First-principles data

With r2SCAN+rVV10, we obtain for a bilayer of GaSe-type In2SeTe (Se-In-In-Te from the bottom) on GaSe-type In2SeTe (Te-In-In-Se from the bottom) with its upper layer shifted 5/12 of the cell's long diagonal from AbbA AbbA stacking (sites lettered from the bottom, anions in capitals, AbbA BccB is at 1/3) (remark: not checked against measurements) an E − E(AbbA BccB) of 14.35 meV per unit cell, a vertical separation between the closest atomic planes of neighboring layers of 3.127 Å and an electrostatic potential of the top vacuum region relative to the bottom one of 16.5 mV. With TASK on r2SCAN geometries, we obtain for carbon-doped GaSb (F-43m) with a dopant concentration of 2.7×10²⁰ atoms/cm³ (1.56% of the antimony replaced) (regular array of uncharged dopant atoms, r2SCAN+rVV10-optimized cell of the undoped host, spin-orbit effects omitted) (remark: the same calculation in HSE06 missed its lab check) a blue shift of the absorption edge of 0.194 eV, a m*_opt (holes) of 0.300 m_e and a plasma energy Ep without background dielectric screening of 1.12 eV. With rev-vdW-DF2//r2SCAN+rVV10, we obtain for the reaction N-H* + TiBr4 → N-TiBr3* + HBr (first ligand exchange) on β-Si3N4(0001) with 6.0 NH2 and 6.0 NH per nm² (1.50 nm² cell) (remark: not checked against measurements) an initial-state adsorption energy ΔE_ads (negative if energetically favourable) of -0.76 eV, an E_rxn (non-interacting reactants to non-interacting products) of 0.02 eV, an energy change on going from infinitely separated reactants to surface-bound products, before any desorb of -0.08 eV and a desorption energy E_des of the gaseous product of 0.11 eV. Calculations on the Li_Al defect in wurtzite AlN (spin magnetic moments of 3 and 2 μB in charge states +1 and 0, respectively, metastable in charge state 0) with DD-r2SCAN (remark: the spin is unsure; the carrier changes its orbital on the way; such barriers missed their lab check, and real ones can be far lower) yield a Marcus hole-capture barrier, q = 0 of 0.01 eV. With rev-vdW-DF2, we obtain for CH2CCH(a) → CH2CC(a) + H(a) on the Al-terminated (10-11) face of Ni2Al3 a d(C–H) at the transition state for the bond being cleaved of 1.98 Å, a magnitude of the imaginary vibrational wavenumber at the saddle point, slab kept rigid of 586 cm⁻¹, a net charge on the adsorbate at the saddle point (Bader partitioning) of -2.64 e and a zero-point energy correction to the forward activation energy of -0.16 eV. Calculations on Si(100) slab with S surface coverage of 3.4 atoms per square nanometre, built from the bare p(2×2) surface with buckled dimers (A = 1.18 nm² per surface cell) with HSE06//r2SCAN+rVV10 (remark: a rebuilt layer, which a real surface needn't reach; r2SCAN+rVV10 missed its lab check on level shifts) yield a HOMO level of the slab's upper half relative to vacuum of -6.16 eV and a conduction band minimum of the slab's upper half relative to vacuum of -5.06 eV. Calculations on a shorted FeCAP made of (001)-oriented Pca21 ZrO2 and (111)-oriented, titanium-terminated TiN electrodes (8 cation planes thick, rock-salt TiN strained to fit the film, abrupt single-domain model, polarization counted from cubic fluorite, with 1/2 F added for each outermost cation at its top interface, polarized toward the top interface) with spin-polarized r2SCAN+rVV10 on geometries relaxed without spin (remark: not checked against measurements; includes any change in the interface's reconstruction) yield an energy change from the stoichiometric interface (relative to F2 at 0 K, uncorrected) of -5.08 eV per F added. With r²SCAN, we obtain for a Zn atom (bonded to 5 O at 1.95 to 2.46 Å) in amorphous In-Zn-O with In:Zn = 1:2 (non-defective cell, melt-quench realization 4) (remark: such values missed their lab check; a learned potential made the glass) a C_Q (e²qQ/h) of ⁶⁷Zn of -17.0 MHz and an EFG tensor asymmetry of 0.75. With HSE, we obtain for Sb_Sn-Al_Sn in cassiterite (SnO2) (charge +1, spin 1/2, about C1 symmetry, nucleus: Sn with 6 O at 2.06 to 2.09 Å, 3.67 Å from the atom with the most spin) a net unpaired spin inside the atomic Voronoi polyhedron of -0.001 electrons. With r2SCAN+rVV10, we obtain for the band of the rock of CH3 bonded to Al (the lower in wavenumber of 2 such; one mode per cell) at the reacting site after the step AlMe3 → AlMe2* + Me* on adsorbate-free Ru(0001) (A_cell = 1.0 nm²) (remark: not checked against measurements; the product may have lower forms) an IR intensity per cell from the dynamic dipole normal to the surface of 0.1 km/mol. With LC-ωPBE-D3(BJ)/SMD//B3LYP-D4, we obtain for the aqueous cleavage of the Sn-O bond of Sn(OH)3-OSn(OH)3 (a cluster model of SnO2) by HF (6 further explicit waters, etchant at 1 mol/L, a path on which the metal first binds the new group) (remark: this method missed its lab check; the change with temperature is unreliable; the vibrations don't confirm a saddle; the metal has fewer neighbors than in many solids, so may react far more easily than its film; the metal may hold too few waters; ωB97M-V's barriers on metals are below measured ones; forms with a further bridge, which can be much lower, were left out) a log10 k (Eyring, per bond, k in s⁻¹, 80 °C, 1 M etchant) of 4.6. Calculations on a free-standing (100) film of 6 cation layers cut from antipolar orthorhombic (Pbca) Hf0.5Zr0.5O2 (indexed on a 10.0 × 5.2 × 5.1 Å cell, Hf and Zr in alternate planes, with 1 × (O added as a peroxide) on each face per 27 Å² cell) with r2SCAN+rVV10 (remark: not checked against measurements; the bare film is only metastable) yield an E_ads per O bound as peroxide (vs. bare film + O2, negative if favorable) of 0.029 eV and a change in ionization potential relative to the bare film (from the bulk VBM, averaged over both surfaces) of -0.01 eV. Calculations on the Au_i defect in bixbyite Dy2O3 with r2SCAN with HSE06 band edges (remark: a lower state may be missing; spin-orbit coupling matters here, and is left out; less sure for a partly filled d or f shell; the carriers may be the host's own; the host's gap may be too narrow) yield a (+1/-1) transition level above the valence band of 3.25 eV and a (+1/-1) transition level below the conduction band of 2.20 eV. Calculations on the Mo_i defect in Mg3CdTe4 [P-43m] (chemically ordered alloy) with HSE yield a shortest Mo–Te bond length, q = +3 of 2.96 Å, a shortest Mo–Te bond length, q = +2 of 2.96 Å, a shortest Mo–Te bond length, q = +1 of 2.85 Å and a shortest Mo–Cd bond length, q = 0 of 2.71 Å. Calculations on the reaction Si-O + CH3OH → Si-OCH3 + H-O of one molecule with one Si-O bond in Si32P4O74 model of phosphosilicate glass with one phosphorus atom per eight silicon atoms (scissile bond 1.63 Å, one site picked for a low-lying TS, Si reaction center bound to 4 O, departing O bound to 1 P and 1 Si at 155° from the scissile bond) with r2SCAN on r2SCAN+rVV10 geometries (remark: the same calculation in r2SCAN+rVV10 missed its lab check on reaction energies; the glass is a bond-switching model) yield a reaction energy ΔE referenced to the isolated molecule and the bare glass, negative if favorable of -0.03 eV. With LAK on r2SCAN geometries, we obtain for a Zn atom (bonded to 4 O; 3.28 Å from the defect) at an O vacancy (charge +2; the missing O was bonded to 2 Ga and 1 Zn; nearest metals Zn at 1.8 Å, Ga at 2.1 Å, Ga at 2.6 Å, Zn at 3.0 Å and Ga at 3.3 Å) in amorphous Ga-Zn-O with Ga:Zn = 2:1 (remark: such values missed their lab check; a learned potential made the glass) a C_Q (e²qQ/h) of ⁶⁷Zn of 9.2 MHz. With PBEsol ΔSCF on r2SCAN+rVV10 geometries, we obtain for a surface O atom (bonded to 2 Al, and to W of the adsorbate; 0.1 Å above the adsorbate-free surface's top heavy atom) beside reacted WF6 (split into F5W (on Al and O) and F (on Al)) on bare amorphous Al2O3 substrate (adsorbed at an areal density of 0.90/nm²) (remark: its lab check passed, but had no case like this; one small patch, and a learned potential made the glass; other products may be lower) an O 1s BE (vs. E_vac of the adsorbate-free surface, one-point calibration to experiment) of 537.66 eV and a XPS chemical shift of O 1s from the substrate component of 0.77 eV. Calculations on the reaction Ga* + 3 F* + TMEDA(g) → Ga vacancy + GaF3(TMEDA)(g) (TMEDA = tetramethylethylenediamine) at a top Ga atom (originally bonded to 6 F) on GaF3 (01-12) facet at its site of sixfold coordination (A = 2.01 nm² per surface cell) with r2SCAN+rVV10 (remark: not checked against measurements) yield an overall reaction energy per atom removed of 2.30 eV. With PBEsol + Landauer transport, we obtain for Zn at the Σ7 (111) twist grain boundary of fcc Cu (substitutional (Cu replaced), solute loading 2.58 atoms per nm²) (remark: the same calculation in r2SCAN missed its lab check on pure metals' clean boundaries; the solute changed the boundary's structure; may not be converged) a ΔRA relative to the clean boundary of -0.001 fΩ m², an areal resistance of 0.105 fΩ m², a mean electron reflection probability of 10.5 % and a Landauer–Büttiker conductance per unit area of 0.9977 ×10¹⁵ S/m². With HSE06-D3(BJ)//r2SCAN+rVV10, we obtain for the reaction AlMe2* → AlMe* + Me* (further dissociation; following AlMe3 → AlMe2* + Me*; the grafted Al is bonded to two O of the surface) on bare monoclinic HfO2(-111) (1.31 nm² cell) a theoretical gap between the highest occupied and lowest unoccupied levels of the unreacted thin slab (surface states included) of 4.17 eV, a slab HOMO energy vs. vacuum before reaction of -6.59 eV, an E_LUMO − E_vac of the slab before reaction of -2.42 eV, a theoretical transition-state bandgap of the thin slab with surface states included of 4.32 eV and a theoretical thin-slab band gap including surface states with the products adsorbed of 4.32 eV. Calculations on Se-doped 3C-SiC (F-43m) with 6.25% of the C sites substituted (3.0×10²¹ cm⁻³) (periodic dopants in the neutral charge state, lattice vectors of the r2SCAN-relaxed undoped host, spin-orbit effects omitted) with LAK on r2SCAN geometries (remark: the same calculation in HSE06 missed its lab check) yield a theoretical doped-minus-undoped band gap difference using the host-like band edges of -0.314 eV. With r2SCAN + defect scattering theory, we obtain for V_Al-O_i in CuAl2 [I4/mcm] (remark: not checked against measurements) a Δρ0,avg/c in the dilute limit of 12.9 μΩ cm per at.%, a residual resistivity increase per at.% of defects along [100], dilute limit of 13.8 μΩ cm per at.% and a specific residual resistivity along the c axis (dilute limit) of 11.1 μΩ cm per at.%. Calculations on a single W adatom on the Mo(110) surface whose outermost layer is one-quarter Ga with r2SCAN+rVV10 (remark: not checked against measurements; the added element's arrangement is assumed) yield a lowest hopping diffusion barrier of 1.522 eV and an activation energy for adatom exchange with a surface atom of 1.087 eV. With r²SCAN, we obtain for a near-interface Al-O bond (regular, non-defective) in the Al2SiO5/GaN(0001) stack (1.1 Å into the amorphous Al2SiO5 from interface 2, the N face, (000-1), of GaN against Al2SiO5, total charge 0, reaction: Al-O + H2 → Al-H + H-O) (remark: one path at one site in one model; the bonds that change differ from those named; not checked against measurements) an Ea,fwd of 1.30 eV.